Simulation summary

We ran DFT-PBEsol on the band of the bend of OH bonded to Si (the lower in wavenumber of 2 such; one mode per cell) at the reacting site after the step O-SiMe3* + SiH(NMe2)3 → O-SiH(NMe2)2* + SiMe3(NMe2) (earlier: SiMe3(NMe2) binds at O-H and loses NMe2 as HNMe2) on low-cristobalite SiO2(101) (single-silanol coverage: 4.9 nm⁻²) (simulation cell of 1.6 nm²) (remark: not checked against measurements; the product may have lower forms) and found that its I_IR per cell (E ⊥ surface) is 2.8 km/mol.

When the band of the bend of CH bonded to two C and Co (mixed with the C-C stretch of CH bonded to two C and Co; the 3rd highest in wavenumber of 6 such; 2 modes per cell) at the reacting site after the step CoCp(CO)2 → Co(C5H5)(CO)* + CO* on bare Ru(0001) (1.0 nm² cell) is calculated with r2SCAN+rVV10 (remark: not checked against measurements; the product may have lower forms), the I_IR per cell (E ⊥ surface) is 0.6 km/mol.

We ran DFT-PBEsol on the band of the rock of NH2 bonded to Si (the higher in wavenumber of 2 such; one mode per cell) at the reacting site after the step N-H* + HfCp(NMe2)3 → N-Hf(C5H5)(NMe2)2* + HNMe2 on β-Si3N4(0001) with surface densities of 6.0 nm⁻² for NH2 and 6.0 nm⁻² for NH (simulation cell of 1.5 nm²) (remark: not checked against measurements; the product may have lower forms) and found that its I_IR per cell (E ⊥ surface) is 1.9 km/mol.

When the band of the antisymmetric deformation of CH3 bonded to C (2 modes per cell) at the reacting site after the step Si-H* + Ru(EtCp)(dmpd) → Si-Ru(EtCp)* + Hdmpd (dmpd = 2,4-dimethylpentadienyl) on hydrogen-terminated silicon (100)-(2×1) with one hydrogen atom at each end of every dimer (simulation cell of 1.2 nm²) is calculated with DFT-PBEsol (remark: not checked against measurements; the product may have lower forms), the I_IR per cell (E ⊥ surface) is 1.5 km/mol.

We ran DFT-PBEsol on the band of the bend of OH bonded to two Al (the 3rd highest in wavenumber of 4 such; 4 modes per cell) at the reacting site after the step O-H* + MoCl5 → O-MoCl4* + HCl on hydroxylated α-Al2O3(0001), with 15.3 bridging OH per nm² (1.4 nm² cell) (remark: not checked against measurements; the product may have lower forms) and found that its I_IR per cell (E ⊥ surface) is 83 km/mol.

When the band of the bend of CH bonded to two C and Pt (mixed with the C-C stretch of CH bonded to two C and Pt; the 3rd highest in wavenumber of 6 such; one mode per cell) at the reacting site after the step Pt(MeCp)Me3 → C9H15Pt* + H* (Pt(MeCp)Me3 dissociates at a C-H bond of the ring's methyl) on O/Ir(111) at θ = 1/4 ML, fcc hollow sites, (2×2) (simulation cell of 1.0 nm²) is calculated with DFT-PBEsol (remark: not checked against measurements; the product may have lower forms), the I_IR per cell (E ⊥ surface) is 0.4 km/mol.

We ran rev-vdW-DF2 on the band of the bend of OH bonded to two Zn (mixed with the bend of OH bonded to Ga; the higher in wavenumber of 2 such; one mode per cell) at the reacting site after the step O-H* + O-ZnEt* → (O)2Zn* + C2H6 (earlier: ZnEt2 binds at O-H and loses Et as C2H6) on OH-terminated amorphous InGaZnO4 (6.9 OH nm⁻²) (simulation cell of 1.2 nm²) (remark: not checked against measurements; one small patch, and a learned potential made the glass; the product may have lower forms) and found that its I_IR per cell (E ⊥ surface) is 2.0 km/mol.

When the band of the skeletal bend at CH bonded to two C (the 2nd highest in wavenumber of 3 such; one mode per cell) at the reacting site after the step OH* + aniline → NHPh* + H2O on hydroxylated monoclinic HfO2(-111) with terminal and bridging OH densities of 2.3 and 2.3 nm⁻² respectively (simulation cell of 1.3 nm²) is calculated with r2SCAN+rVV10 (remark: not checked against measurements; the product may have lower forms), the I_IR per cell (E ⊥ surface) is 2.7 km/mol.